DFT results

With DD-r2SCAN, we obtain for C on Si's site next to a vacancy of Si in 4H-SiC (space group P63mc) (on the hexagonal site of Si and the quasi-cubic site of Si, net spin 0 μB at charge 0 and 1 μB at charge -1, in a metastable form at charge -1) (remark: the spin is unsure; may be a broken-symmetry spin state) an acceptor ionization energy (0/-) of 1.77 eV and a (0/-) charge transition level below the CBM of 1.73 eV.
With r2SCAN, we obtain for a substitutional scandium impurity at the hafnium site complexed with a vacant oxygen site in baddeleyite-type hafnium dioxide (on O bonded to 3 Hf at 2.08 Å on average, magnetization 1 μB per cell at charge 0 and 0 μB per cell at charge -1, not the lowest-energy form at charge -1) (remark: this method missed its lab check) an acceptor ionization energy (0/-) of 3.83 eV and a (0/-) charge transition level below the CBM of 0.76 eV.
Calculations on a substitutional zinc impurity at the yttrium site in cubic yttrium(III) oxide (Y site in a shell of 6 O, mean radius 2.28 Å, charge states -1 and -2 with net moments of 0 μB and 1 μB respectively) with DD-r2SCAN (remark: it has rearranged away from the named sites; one charge is never the lowest (negative U); the host itself traps this carrier about as well) yield a (-/2-) charge transition level above the VBM of 6.32 eV and a (-/2-) charge transition level below the CBM of 0.49 eV.
Calculations on a substitutional boron impurity at the oxygen site in dysprosium(III) oxide (space group Ia-3) with r2SCAN with HSE06 band edges (remark: the host's gap may be too narrow; 4f levels left out) yield a (2+/0) charge transition level above the VBM of 4.11 eV and a (2+/0) charge transition level below the CBM of 1.34 eV.
Calculations on the Zr adatom defect in free-standing monolayer h-BN with r2SCAN+rVV10 (remark: such values missed their lab check) yield a (2+/+) charge transition level above the VBM of -1.63 eV, a charge-state transition energy E(+2/+1) on the absolute vacuum scale of -7.67 eV, a (+/0) charge transition level above the VBM of 1.92 eV and a charge-state transition energy E(+1/0) on the absolute vacuum scale of -4.12 eV.
With DD-r2SCAN, we obtain for Au on Ga's site in beta-Ga2O3 (space group C2/m) (on the Ga site with 6 O neighbours at a mean 2.00 Å, net spin 0 μB at charge 0 and 1 μB at charge -1) an acceptor ionization energy (0/-) of 3.75 eV and a (0/-) charge transition level below the CBM of 1.79 eV.
Calculations on Li on Ga's site next to interstitial F in wurtzite GaN (space group P63mc) (net spin 1 μB at charge 0 and 0 μB at charge -1) with HSE06 (remark: the same atoms are lower as another defect) yield an acceptor ionization energy (0/-) of 1.02 eV and a (0/-) charge transition level below the CBM of 2.19 eV.
With DD-RSH-CAM, we obtain for a substitutional bismuth impurity at the aluminum site in indium aluminum arsenide In3AlAs4 (space group P-43m) (alloy with an ordered atomic arrangement) (remark: spin-orbit coupling matters here, and is left out) a (2+/+) charge transition level above the VBM of 0.31 eV, a (2+/+) charge transition level below the CBM of 0.85 eV, a (+/0) charge transition level above the VBM of 0.75 eV and a donor ionization energy (+/0) of 0.40 eV.
Calculations on a substitutional rhodium impurity at the germanium site in Ge4 S1 Se3 (space group P-1) (ordered alloy, host site 2i (neighbors: 1 × S, 2 × Se, ⟨d⟩ = 2.53 Å)) with HSE06 (remark: less sure for a partly filled d or f shell; a lower state may be missing) yield a (+/0) charge transition level above the VBM of 0.36 eV and a donor ionization energy (+/0) of 1.10 eV.
Calculations on a substitutional iron impurity at the lead site in clausthalite (lead(II) selenide) with r2SCAN+rVV10 with HSE06 band edges (remark: spin-orbit coupling matters here, and is left out; less sure for a partly filled d or f shell; this method missed its lab check) yield a (+/0) charge transition level above the VBM of 0.19 eV and a donor ionization energy (+/0) of 0.53 eV.
With HSE06, we obtain for a substitutional aluminum impurity at the tin site complexed with a substitutional niobium impurity at the tin site in cassiterite (stannic oxide) (lowest-energy configuration for each charge state) (remark: not checked against measurements) a (+/0) charge transition level above the VBM of 0.38 eV, a rate of change with pressure of ET − EV for the (+1/0) level of -7 meV/GPa and a d(EC − ET)/dp, +1/0 level of 62 meV/GPa.
Calculations on an additional ruthenium atom in the amorphous GeSe matrix (cell average, taking the minimum-energy configuration from each cell) with HSE06 on r2SCAN geometries (remark: not checked against measurements; a learned potential made the glass; a charge between them is left out, as it didn't stay on the guest) yield a (2+/0) charge transition level above the VBM of 0.41 eV.
With PBEsol on r2SCAN geometries, we obtain for an additional rhodium atom in the amorphous GeS2 matrix (cell average, taking the minimum-energy configuration from each cell) (remark: not checked against measurements; a learned potential made the glass; the guest binds to a flaw of the glass in some cells; charge or spin leaves the guest in some cells; an electronic state is unsure; inside a band) a (3+/+) charge transition level above the VBM of -0.47 eV.
Calculations on a substitutional tungsten impurity at the hafnium site complexed with interstitial hydrogen in hafnium zirconate (space group Pc) (M_tot = 1 μ_B at q = +2, M_tot = 2 μ_B at q = +1, metastable state at q = +2) with DD-r2SCAN (remark: the pair isn't bound at some charges) yield a (2+/+) charge transition level above the VBM of 3.29 eV and a (2+/+) charge transition level below the CBM of 3.04 eV.
Calculations on a substitutional vanadium impurity at the lanthanum site in hexagonal lanthanum(III) oxide (M_tot = 3 μ_B at q = -1, M_tot = 4 μ_B at q = -2, metastable state at q = -2) with HISS (remark: the host itself traps this carrier about as well; this method missed its lab check) yield a (-/2-) charge transition level above the VBM of 5.59 eV and a (-/2-) charge transition level below the CBM of 0.31 eV.
With HISS, we obtain for a substitutional cadmium dopant in elemental silicon (overall spin moment 2 μB when the defect charge is 0, 1 μB when it is -1) (remark: the spin is unsure; this method missed its lab check) an acceptor ionization energy (0/-) of 0.62 eV and a (0/-) charge transition level below the CBM of 0.79 eV. Measurements on Si (Fd-3m) find a defect level above the valence band of 0.55 eV (for Cd, acceptor) and a defect level below the conduction band of 0.45 eV (for Cd, acceptor).
With r2SCAN, we obtain for a substitutional gallium impurity at the aluminum site complexed with a vacant oxygen site in theta-aluminium oxide (lowest-energy configuration for each charge state) (remark: its two charges lie on unlike sites or axes; one charge would lose its carrier to a band; not checked against measurements) a (-/2-) charge transition level above the VBM of 5.62 eV, a rate of change with pressure of ET − EV for the (-1/-2) level of 43 meV/GPa and a d(EC − ET)/dp, -1/-2 level of 2 meV/GPa.
With r2SCAN with HSE06 band edges, we obtain for interstitial Ag in HfSiO4 (space group I41/amd) (remark: a lower state may be missing; less sure for a partly filled d or f shell; the carriers may be the host's own; an unsure finite-size correction; a charge may not be stable; the host's gap may be too narrow) a (3+/2+) charge transition level above the VBM of 0.50 eV and a (3+/2+) charge transition level below the CBM of 6.74 eV.
Calculations on Cu on Ga's site next to Si on Ga's site in zinc-blende GaAs (space group F-43m) (in its lowest form at each charge) with DD-r2SCAN yield an acceptor ionization energy (0/-) of 0.34 eV, a rate of change with pressure of ET − EV for the (0/-1) level of 0 meV/GPa and a d(EC − ET)/dp, 0/-1 level of 114 meV/GPa.
With HSE06, we obtain for a substitutional fluorine impurity at the sulfur site in zinc-blende ZnS (remark: the host's gap may be too narrow; this method missed its lab check) a (+/-) charge transition level above the VBM of 2.64 eV and a (+/-) charge transition level below the CBM of 0.74 eV.
With r2SCAN, we obtain for interstitial O in amorphous Ga-Zn oxide (Ga:Zn = 1:1) (at a site where it rests at charge 0 as a peroxide ion, with O bonded to Zn at 1.96 Å, Zn at 2.07 Å, and O bonded to Zn at 2.03 Å, Zn at 2.16 Å, Zn at 2.19 Å, Zn at 2.42 Å) (remark: a learned potential made the glass; not checked against measurements, and a related check on crystals missed; one site in one model; may include the glass's own relaxation) a (0/2-) charge transition level above the VBM of 0.16 eV.
With DD-RSH-CAM, we obtain for Rh on As's site in monoclinic As2Se3 (space group P21/c) (on the 4e site with 3 Se neighbours at a mean 2.42 Å) (remark: less sure for a partly filled d or f shell) an acceptor ionization energy (0/-) of 1.45 eV and a (0/-) charge transition level below the CBM of 0.70 eV.
With HSE06, we obtain for a vacant titanium site in anatase (titania) (M_tot = 2 μ_B at q = 0, M_tot = 1 μ_B at q = -1, metastable state at q = 0) (remark: one charge is never the lowest (negative U)) an acceptor ionization energy (0/-) of 1.21 eV and a (0/-) charge transition level below the CBM of 2.46 eV.
Calculations on a substitutional magnesium impurity at the silicon site in Ge1 Si3 (space group P-4m2) (ordered alloy, Wyckoff position 2g with 2 Si and 2 Ge neighbors at an average distance of 2.38 Å) with r2SCAN with HSE06 band edges (remark: a charge may not be stable; this method missed its lab check) yield a (-/2-) charge transition level above the VBM of 0.73 eV and a (-/2-) charge transition level below the CBM of 0.19 eV.